r²SCAN+U predicts that Pu2BrCl4 in R-3m has an electric field gradient V_zz at Br of 17.5 ×10²¹ V/m², a Br-site field-gradient asymmetry parameter of 0.00, a Br quadrupolar coupling constant C_Q (absolute value) of 131 MHz and a position of the highest-frequency peak in the bromine NQR spectrum of 65.5 MHz.

r²SCAN+rVV10 predicts that PaSbS4 in C2/m has an electric field gradient V_zz at Pa of 28.1 ×10²¹ V/m², a Pa-site field-gradient asymmetry parameter of 0.13, an electric field gradient V_zz at Sb of 5.50 ×10²¹ V/m², a Sb-site field-gradient asymmetry parameter of 0.40, a Sb quadrupolar coupling constant C_Q (absolute value) of 72.2 MHz and a position of the highest-frequency peak in the antimony NQR spectrum of 21.0 MHz.

r²SCAN gives tetragonal Na3Ba4Mg in P4/mmm an electric field gradient V_zz at Mg of 0.18 ×10²¹ V/m², a Mg-site field-gradient asymmetry parameter of 0.00, a Mg quadrupolar coupling constant C_Q (absolute value) of 0.863 MHz and a position of the highest-frequency peak in the magnesium NQR spectrum of 0.259 MHz.

r²SCAN+U gives tetragonal Mg14FeVO16 in P4/mmm an electric field gradient V_zz at Fe of 19.1 ×10²¹ V/m², a Fe-site field-gradient asymmetry parameter of 0.00, an electric field gradient V_zz at V of -1.04 ×10²¹ V/m², a V-site field-gradient asymmetry parameter of 0.00, a V quadrupolar coupling constant C_Q (absolute value) of 1.31 MHz and a position of the highest-frequency peak in the vanadium NQR spectrum of 0.280 MHz.

r²SCAN predicts that tetragonal Fe6CoAl in P4/mmm has an electric field gradient V_zz at Co of -1.22 ×10²¹ V/m², a Co-site field-gradient asymmetry parameter of 0.00, a Co quadrupolar coupling constant C_Q (absolute value) of 12.4 MHz, a position of the highest-frequency peak in the cobalt NQR spectrum of 2.66 MHz, an electric field gradient V_zz at Al of 0.05 ×10²¹ V/m² and an Al-site field-gradient asymmetry parameter of 0.00.

r²SCAN predicts that tetragonal CsAg2CeF8 in I422 has an electric field gradient V_zz at F of 8.19 ×10²¹ V/m² and a F-site field-gradient asymmetry parameter of 0.15.

r²SCAN predicts that Cs2Pa3NpO12 in R-3m has an electric field gradient V_zz at Np of 9.62 ×10²¹ V/m² and a Np-site field-gradient asymmetry parameter of 0.00.

r²SCAN predicts that tetragonal Li2CaSiSe4 in I-42m has an electric field gradient V_zz at Li of 0.186 ×10²¹ V/m², a Li-site field-gradient asymmetry parameter of 0.00, a Li quadrupolar coupling constant C_Q (absolute value) of 0.180 MHz, a position of the highest-frequency peak in the lithium NQR spectrum of 0.090 MHz, an electric field gradient V_zz at Ca of -0.91 ×10²¹ V/m² and a Ca-site field-gradient asymmetry parameter of 0.00.

r²SCAN gives rhombohedral Ba2Pt6InAs in R-3m an electric field gradient V_zz at Ba of -6.39 ×10²¹ V/m², a Ba-site field-gradient asymmetry parameter of 0.00, a Ba quadrupolar coupling constant C_Q (absolute value) of 36.5 MHz, a position of the highest-frequency peak in the barium NQR spectrum of 18.2 MHz, an electric field gradient V_zz at In of -21.0 ×10²¹ V/m² and an In-site field-gradient asymmetry parameter of 0.00.

r²SCAN+rVV10 gives orthorhombic BaEr2Te4 in Pnma an electric field gradient V_zz at Ba of 1.42 ×10²¹ V/m², a Ba-site field-gradient asymmetry parameter of 0.34, a Ba quadrupolar coupling constant C_Q (absolute value) of 8.09 MHz and a position of the highest-frequency peak in the barium NQR spectrum of 4.12 MHz.

r²SCAN predicts that tetragonal CaPdAuGa2 in P4/nmm has an electric field gradient V_zz at Ca of 0.97 ×10²¹ V/m², a Ca-site field-gradient asymmetry parameter of 0.00, a Ca quadrupolar coupling constant C_Q (absolute value) of 0.961 MHz, a position of the highest-frequency peak in the calcium NQR spectrum of 0.206 MHz, an electric field gradient V_zz at Pd of 2.89 ×10²¹ V/m² and a Pd-site field-gradient asymmetry parameter of 0.00.

r²SCAN gives monoclinic MnNi6Zn3 in P2_1/m an electric field gradient V_zz at Mn of -0.30 ×10²¹ V/m², a Mn-site field-gradient asymmetry parameter of 0.96, a Mn quadrupolar coupling constant C_Q (absolute value) of 2.38 MHz and a position of the highest-frequency peak in the manganese NQR spectrum of 0.633 MHz.